Rh2PdAl3 (P4/mmm, #123); HSE06 (remark: doubtful: it includes the strain energy of another functional's geometry); ΔEf -1.2 eV per atom